rev-vdW-DF2 predicts that Al(Me-amd)(CH3) adsorbed on Al-terminated RuAl(100) (Me-amd: N,N'-dimethylacetamidinate) has a C–C bond distance in the adsorbate of 1.52 Å.